DFT results

transition-state theory on RPBE//r2SCAN+rVV10 run on β-Si3N4(0001) with surface group densities of 6.0 nm⁻² for NH2 and 6.0 nm⁻² for NH, etch step (*N)2(*NH)SiF + HF(g) → (*N)2SiF2···*NH2 (HF adding across the Si-N back bond (to *NH); biaxially strained by -4%), computational cell spanning 1.38 nm² in the surface plane (remark: r2SCAN+rVV10 missed its lab check on barriers; a lower path may exist) finished: log10(k/s⁻¹) for barrier crossing from the adsorbed state at 25 °C = -21.6, log10(k/s⁻¹) for barrier crossing from the adsorbed state at 250 °C = -7.0, log10(k/s⁻¹) for barrier crossing from the adsorbed state at 600 °C = 0.8
transition-state theory on rev-vdW-DF2//r2SCAN+rVV10 run on α-cristobalite SiO2(101) with a single-silanol density of 4.9 nm⁻², reaction O-H* + O-Mg(C5H5)* → (O)2Mg* + CpH (later ligand exchange; following O-H* + MgCp2 → O-Mg(C5H5)* + CpH; the grafted Mg is bonded to one O and one OH of the surface), calculated in a cell of 1.63 square nanometers (remark: r2SCAN+rVV10 missed its lab check on barriers; a lower path may exist; may be largely strain; the products lie above the transition state) finished: log₁₀(k/s⁻¹) for barrier crossing at 100 °C = 11.1, log₁₀(k/s⁻¹) for barrier crossing at 200 °C = 11.5, log₁₀(k/s⁻¹) for barrier crossing at 300 °C = 11.7, log₁₀(k/s⁻¹) for barrier crossing at 400 °C = 11.8
transition-state theory on rev-vdW-DF2//r2SCAN+rVV10 run on Ge(100)-(2×1)-H with singly H-terminated dimer atoms, reaction Ge-H* + Hf(NEtMe)4 → Ge-NEtMe* + HfH(NEtMe)3 (ligand's swap with surface hydrogen), cell cross-section 1.28 nm² parallel to the surface (remark: not checked against measurements; crowded by its periodic images; the products lie above the transition state) finished: log10(k/s⁻¹) from the adsorbed state at 100 °C = 0.6, log10(k/s⁻¹) from the adsorbed state at 200 °C = 3.1, log10(k/s⁻¹) from the adsorbed state at 300 °C = 4.8, log10(k/s⁻¹) from the adsorbed state at 400 °C = 6.0
transition-state theory on ωB97M-V//r2SCAN+rVV10 run on hydroxylated α-Al2O3(0001) surface (15.3 bridging OH nm⁻²), reaction Ni(CO)4 → Ni(CO)3* + CO (neutral ligand's displacement), cell cross-section 1.37 nm² parallel to the surface (remark: not checked against measurements) finished: log10(k/s⁻¹) from the adsorbed state at 300 °C = 6.4, log10(k/s⁻¹) from the adsorbed state at 400 °C = 7.6
transition-state theory on r2SCAN+rVV10 run on otherwise clean Si(001)-2×1 under +3.0% in-plane strain, reaction SiH3* → SiH2* + H* (decomposition of an adsorbed fragment; the group's H moves to a surface Si atom that is two bonds from its site) at the two atoms of one dimer (Si-SiH3 and Si-H), cell cross-section 2.51 nm² parallel to the surface (remark: this method missed its lab check on barriers; a bare dimer is flat rather than buckled in some state; a spin crossing wasn't calculated; on this stretched face a flat dimer may be lower) finished: log10 of the rate coefficient in s⁻¹ for crossing the barrier from the path's starting point at 400 °C = 6.3, log10 of the rate coefficient in s⁻¹ for crossing the barrier from the path's starting point at 600 °C = 7.6, log10 of the rate coefficient in s⁻¹ for crossing the barrier from the path's starting point at 800 °C = 8.5, log10 of the rate coefficient in s⁻¹ for crossing the barrier from the path's starting point at 1000 °C = 9.1
transition-state theory on r2SCAN+rVV10 run on otherwise Cl-terminated Si(001)-(2×1), reaction F* + H* → HF(g) (recombinative desorption) at the two atoms of one dimer (Ge-F and Ge-H), calculated in a cell of 2.36 square nanometers (remark: this method missed its lab check on barriers) finished: log₁₀(k/s⁻¹) for barrier crossing at 400 °C = 0.6, log₁₀(k/s⁻¹) for barrier crossing at 600 °C = 3.5, log₁₀(k/s⁻¹) for barrier crossing at 800 °C = 5.4, log₁₀(k/s⁻¹) for barrier crossing at 1000 °C = 6.6
transition-state theory on HSE06-D3(BJ)//r2SCAN+rVV10 run on bare (10-10) surface of wurtzite ZnO, reaction Si2Cl6 → SiCl3* + SiCl3* (dissociative adsorption; SiCl3 = trichlorosilyl), cell cross-section 1.34 nm² parallel to the surface (remark: r2SCAN+rVV10 missed its lab check on barriers) finished: log10(k/s⁻¹) from the adsorbed state at 100 °C = 8.5, log10(k/s⁻¹) from the adsorbed state at 200 °C = 9.3, log10(k/s⁻¹) from the adsorbed state at 300 °C = 9.9, log10(k/s⁻¹) from the adsorbed state at 400 °C = 10.3